Simulation summary

MgO (Fm-3m, no. 225), Hg-on-Mg substitution (HgMg), charge +1, spin 1/2, about D4h symmetry; DD-PBE0 on HSE06 geometries; net spin on all the Hg atoms 0.24 electrons; net spin on all the Mg atoms -0.01 electrons; net spin on all the O atoms 0.77 electrons
hydroxylated α-Al2O3(0001), with 15.3 bridging OH per nm², C atom (in a molecule with no bond to the surface; bonded to 3 H and Si; one of 6 alike) of intact adsorbed SiMe3(NHSiMe3), coverage 0.73 per nm²; HSE06 ΔSCF on r2SCAN+rVV10 geometries (remark: its lab check passed, but had no case like this); core-level C 1s binding energy (from the vacuum level of the adsorbate-free surface, calibrated to one measured line) 288.48 eV
SnSSe/HfSe2 van der Waals bilayer in AbC AbC stacking, upper SnSSe layer with Se facing HfSe2, S facing vacuum and Sn in between, sites labeled bottom to top, uppercase for anions and lowercase for cations, strained to the same lattice parameter; rev-vdW-DF2 (remark: not checked against measurements; sensitive to the choice of valence shells); interlayer spacing between the facing atomic planes 3.034 Å
Al2Pt (Fm-3m, no. 225), vacancy-mediated Y diffusion, at an Al lattice site with a paired Al vacancy, rich limits bounded by the pure elements or by spontaneously forming vacancies, no competing compounds included; RPBE on r2SCAN geometries (remark: the same calculation in r2SCAN missed its lab check; may not be converged with the cell's size; diffusion in real samples may be far faster); activation energy of diffusion with equilibrium vacancies (Pt-rich) 1.15 eV; activation energy of diffusion with equilibrium vacancies (Al-rich) 2.47 eV